Ag6 Mn1 Se8 Ta1 (F-43m, no. 216) by r²SCAN => cell volume per atom 30.0 Å3/atom
Dy3 Se2 Sn1 (Immm, no. 71) by r2SCAN+rVV10 => cell volume per atom 25.5 Å3/atom
TaMnCo4 (F-43m) by OFR2 => cell volume per atom 11.9 Å3/atom
Ag7 Na6 (R-3m, no. 166) by optB88-vdW => cell volume per atom 22.1 Å3/atom